DFT results

At the HSE06 ΔSCF on r2SCAN+rVV10 geometries level, a C atom (in C10H10O3Y; bonded to H, O and 2 C; one of 2 alike) of the adsorbed product of the step O-Y(C5H5)2* + O3 → O-Y(C5H5)(C5H5O3)* (earlier: YCp3 binds at O-H and loses Cp as CpH) on α-cristobalite SiO2(101) with 4.9 single silanols per nm² (coverage 0.61 per nm²) (remark: its lab check passed, but had no case like this; the product may have lower forms) shows a core-level C 1s binding energy (from the vacuum level of the adsorbate-free surface, calibrated to one measured line) of 291.85 eV.